Task: estimate the DFT-HSE06 result for Na substituting for Ca in Ca3AlO [Pm-3m] (1 in 24).
Answer: DOS within ~0.4 eV of EF 0.420 states/eV per atom

Task: estimate the rMS-RPBEl result for neutral gold on the arsenic site in SrAuAs [No. 187] (24 atoms per supercell).
Answer: DOS within ~0.4 eV of EF 0.270 states/eV per atom